First-principles data

Within PET-OMat-S (machine-learned potential), trigonal ordered In0.5Ga0.5N [P3m1, #156] is found to have an average lattice thermal conductivity at 300 K of 69.56 W/m·K, a lattice thermal conductivity perpendicular to the c axis at 300 K of 73.33 W/m·K, a lattice thermal conductivity in the c direction at 300 K of 62.01 W/m·K and an isotopically pure lattice thermal conductivity κ_pure at 300 K, averaged over x, y and z of 72.52 W/m·K. Within PBE, CSi3 [P-4m2] is found to have a volume per atom of 15 A^3/atom. Within PBEsol, wurtzite GaN [P63mc] (-2% uniaxial strain along [0001]) is found to have a bulk modulus B of 200 GPa. Experimentally, unstrained GaN (hexagonal, P63mc) has a bulk modulus of 188 GPa. Ti3CdC [Pm-3m] was studied in PET-OMat-S (machine-learned potential), where its bulk modulus B equals 141 GPa.